DFT results

Q: What does PBEsol give for GaBSb2 (space group P-4m2)?
A: The bulk modulus B is 72 GPa.

Q: What does PBEsol give for CaCAs₂ (space group R3̄m, #166) (remark: doubtful)?
A: The me* is 0.93 mₑ.